Calculated properties

## an O vacancy in amorphous InGaZnO4 (cooled at 270 K/ps), 168-atom sample no. 4
HSE06 + transition-state theory with r2SCAN prefactors results
remark: a learned potential made the glass; not checked against measurements; corrected for the glass's own relaxation
common logarithm of the defect's diffusion coefficient in cm² s⁻¹, charge state +2, 100 °C: -25.8
common logarithm of the defect's diffusion coefficient in cm² s⁻¹, charge state +2, 200 °C: -20.7
common logarithm of the defect's diffusion coefficient in cm² s⁻¹, charge state +2, 300 °C: -17.3
common logarithm of the defect's diffusion coefficient in cm² s⁻¹, charge state +2, 400 °C: -15.0

## a-SiO₂ with a surface OH coverage of 4.1 per nm², reaction O-H* + Si2H6 → O-SiH2(SiH3)* + H2, 1.45 nm² supercell
ωB97M-V//r2SCAN+rVV10 results
remark: not checked against measurements; one patch of a glass that a learned potential made; the slab has a lower form
reaction energy with the products still adsorbed, referenced to the separated reactants: -1.08 eV
E(separated products) − E(separated reactants): -1.03 eV
product desorption energy: 0.05 eV

## adsorbate-free Si(100) with buckled Si-Si dimers in a p(2×2) arrangement, surface Si atom (bonded to 3 Si, and to Co of the adsorbate; 0.3 Å below the adsorbate-free surface's top heavy atom) beside intact adsorbed Co(CO)3(NO), θ = 0.85 nm⁻²
PBEsol ΔSCF on r2SCAN+rVV10 geometries results
remark: its lab check passed, but had no case like this
E_B(Si 2p3/2) (adsorbate-free surface E_vac = 0, calibrated to one experimental line): 104.20 eV
E_B(Si 2p3/2) − E_B(substrate Si 2p3/2): -0.14 eV

## O(2×2)/Ru(0001) surface with hcp-site O at 1/4 ML coverage, surface Ru atom (bonded to 9 Ru, and to F of the adsorbate; 1.2 Å below the adsorbate-free surface's top heavy atom; one of 2 alike) beside intact adsorbed WF6, θ = 0.99 nm⁻²
PBEsol ΔSCF on r2SCAN+rVV10 geometries results
remark: its lab check passed, but had no case like this; partly dissociated, with a bond stretched by over 18%; a bond of the surface opens
Fermi-referenced Ru 3d5/2 XPS binding energy calibrated to a single measured peak: 279.92 eV
E_B(Ru 3d5/2) − E_B(substrate Ru 3d5/2): -0.07 eV

## bare amorphous HfO2, HfCl4 adsorbed on a full inhibitor layer of (dimethylamino)trimethylsilane (bound by SiMe3(NMe2) → SiC3H9* + C2H6N*; 0.8 per nm²), 1.19 nm² cell
transition-state theory on rev-vdW-DF2//r2SCAN+rVV10 results
remark: not checked against measurements; one patch of a glass that a learned potential made; with estimated vibrations
activation energy of non-dissociative desorption at 250 °C (Arrhenius): 2.50 eV
log10[k_des,mol (s⁻¹)] at 150 °C: -12.7
log10[k_des,mol (s⁻¹)] at 250 °C: -7.0
log10[k_des,mol (s⁻¹)] at 350 °C: -3.2